Computed values

Task: estimate the r2SCAN+rVV10 result for K3Sc3PaS8 (R-3m).
Answer: effective density of states in the valence band at 300 K 5.2e+20 cm^-3, energy offset ΔE to the next same-spin valence band 2.22 eV and energy separation between the spin-up and spin-down valence-band maxima 2.15 eV

Q: What does r2SCAN+rVV10 give for KLiNp2Se4 (Cmcm)?
A: The mean Bader atomic volume of potassium is 21.9 Å3, the mean Bader atomic volume of lithium is 3.5 Å3, the mean Bader atomic volume of neptunium is 22.3 Å3 and the mean Bader atomic volume of selenium is 37.8 Å3.

Q: What does DFT (r2SCAN) give for La2VPt3Ge4 (P-4m2)?
A: The single-crystal elastic constant C11 is 199 GPa, the single-crystal elastic constant C12 is 77.0 GPa, the single-crystal elastic constant C13 is 103 GPa, the single-crystal elastic constant C33 is 181 GPa, the single-crystal elastic constant C44 is 65.8 GPa and the single-crystal elastic constant C66 is 45.7 GPa.

Task: estimate the DFT (r2SCAN) result for V12GaGe3 (Pmmm).
Answer: g(E_F) 1.20 per eV per atom

Q: What does r2SCAN+rVV10 give for GeTe (R-3m)?
A: The density of states at the Fermi energy including spin-orbit interaction is 0.06 per eV per atom.

Task: estimate the DFT (r2SCAN) result for ZrTaAs (I4/mmm).
Answer: wavelength of the reflectance dip 630 nm and R at the reflectance dip 52 %

Task: estimate the DFT (r2SCAN) result for HfZrTiPd4P4 (Pm).
Answer: Bader partial charge averaged over Hf sites 1.83 e, Bader partial charge averaged over Zr sites 1.70 e, Bader partial charge averaged over Ti sites 1.52 e, Bader partial charge averaged over Pd sites -0.38 e and Bader partial charge averaged over P sites -0.89 e

Task: estimate the DFT (r2SCAN) result for KReF6 (R-3m).
Answer: atomic volume 15.2 A^3/atom